Computed values

B3LYP-D4/C-PCM run on first transition state in the aqueous cleavage of the Si-O bond of Si(CH2NH2)(OH)2-OSiH3 (a cluster model of a low-k film or a silane's monolayer) by OH⁻, 3 further explicit waters, etchant at 1 mol/L, associative path; at this point: Si-O forms and H transfer finished: Si(central)–O(leaving) bond length = 1.690 Å, modulus of the imaginary frequency ωi = 185 cm-1, incipient Si–O bond length = 2.362 Å, ∠(incoming group···central atom–leaving group) = 173 °
B3LYP-D4/C-PCM run on reaction intermediate for Si–O bond cleavage by H₂F₃⁻ in the SiO₂ cluster model Si(OSiH₃)(OH)₂-OSiH₃ in aqueous solution, 3 further explicit waters, etchant at 1 mol/L, associative path; at this point: adduct finished: Si(central)–O(leaving) bond length = 1.752 Å, Si–F bond distance (new bond) = 1.759 Å, angle of the new bond relative to the bond to the leaving group = 179 °
B3LYP-D4/C-PCM run on TS1 for Si–O cleavage by HF in the SiO₂ cluster model Si(OSiH₃)₂Cl-OSiH₃ in aqueous solution, 3 further explicit waters, etchant at 1 mol/L, associative path; at this point: Si-F forms and 2 H transfers finished: Si(central)–O(leaving) bond length = 1.618 Å, modulus of the imaginary frequency ωi = 209 cm-1, incipient Si–F bond length = 2.215 Å, ∠(incoming group···central atom–leaving group) = 81 °
B3LYP-D4/C-PCM run on third transition state in the aqueous cleavage of the Si-O bond of Si(OH)3-OSiH3 (a cluster model of SiO2) by NH2OH (by its O), 3 further explicit waters, etchant at 1 mol/L, associative path; at this point: Si-O breaks finished: Si(central)–O(leaving) bond length = 2.223 Å, modulus of the imaginary frequency ωi = 122 cm-1
B3LYP-D4/C-PCM run on first intermediate in the aqueous cleavage of the Si-O bond of SiF3-OB(OH)2 (a cluster model of borosilicate glass) by HF2⁻, 3 further explicit waters, etchant at 1 mol/L, associative path; at this point: adduct finished: Si(central)–O(leaving) bond length = 1.649 Å
B3LYP-D4/C-PCM run on first transition state in the aqueous cleavage of the Si-O bond of Si(CH3)(OH)2-OSiH3 (a cluster model of a low-k organosilicate) by HF with H3PO4, 3 further explicit waters, etchant at 1 mol/L, its parts already together, associative path; at this point: Si-F forms and H transfer finished: Si(central)–O(leaving) bond length = 1.679 Å, modulus of the imaginary frequency ωi = 142 cm-1, incipient Si–F bond length = 2.173 Å, ∠(incoming group···central atom–leaving group) = 171 °
B3LYP-D4/C-PCM run on first transition state in the aqueous cleavage of the Si-O bond of Si(OH)3-OH by water (helped by H3PO4), 3 further explicit waters, etchant at 1 mol/L, associative path; at this point: Si-O forms and 2 H transfers finished: Si(central)–O(leaving) bond length = 1.779 Å, modulus of the imaginary frequency ωi = 536 cm-1, incipient Si–O bond length = 1.960 Å, ∠(incoming group···central atom–leaving group) = 175 °
B3LYP-D4/C-PCM run on the second transition state in the aqueous cleavage of the Si-O bond of Si-OH at a corner of the cage Si4O6, whose other corners bear H (a cluster model of SiO2) by HF with H3O⁺, 3 further explicit waters, etchant at 1 mol/L, its parts already together, associative path; at this point: H transfer finished: Si(central)–O(leaving) bond length = 1.731 Å, modulus of the imaginary frequency ωi = 387 cm-1